Calculated properties

clean (110) surface of molybdenum, reaction BuPO3H2 → O2P(OH)Bu* + H* (by O-H scission; BuPO3H2 = butylphosphonic acid), in-plane cell area 1.12 nm², pressure of the gas 10 Pa
functional: transition-state theory on optB88-vdW//r2SCAN+rVV10
remark: r2SCAN+rVV10 missed its lab check on sticking probabilities
Arrhenius activation energy referenced to the adsorbed state at 250 °C: 0.03 eV
decadic logarithm of the rate coefficient in s⁻¹ for reaction out of the adsorbed state at 250 °C: 12.6
log10(k_rev/s⁻¹) at 250 °C: -3.8
log10 of the reaction probability per surface collision at 250 °C: 0.0

parallel bilayer of HfS2 on H-MoTe2 in AbA AbC stacking, bottom-up stacking notation, uppercase anions, strained into a commensurate 1×1 cell
functional: optB86b-vdW
remark: not checked against measurements; rough, as the gap is nearly or fully closed; sensitive to the choice of valence shells
total energy relative to the AbA BcA stacking configuration: 81.56 meV per unit cell
interlayer distance between facing atomic planes: 3.744 Å

2×1 Si(001) surface (clean except at the reaction site), band of the bend of SiH bonded to Ge and two Si (mixed with the bend of SiH bonded to three Si; the higher in wavenumber of 2 such; one mode per cell) at the reacting site after the step SiH2* → SiH* + H* (bridging neighbouring atoms of two dimers in one row (Si and Ge)), A_cell = 2.4 nm²
functional: rev-vdW-DF2
remark: the product may have lower forms
harmonic frequency: 601 cm⁻¹

the gas-phase dissociative ionization e⁻ + Co(OAc)2 → Co(OAc) + OAc⁺ (rearranged) + 2 e⁻
functional: ωB97M-V//ωB97X-D3(BJ)
remark: not checked against measurements
Eth (thermochemical, 0 K): 12.49 eV